NbOI₂ in C2 by HSE06 hybrid DFT → calculated least direct gap 1.76 eV
(112)-oriented LaRu₂SiN surface in Cmcm by PET-MAD → adsorption energy of whole N2 by a learned potential, which relaxed the structures -0.98 eV
CaScMg₂Si₂ (calcium scandium magnesium silicide) in Pmn2₁, (120) face by RPBE → adsorption energy of H by RPBE -0.62 eV
Ba2ScGaO5 in Imma by DFT-LDA → density 5.97 g/cm³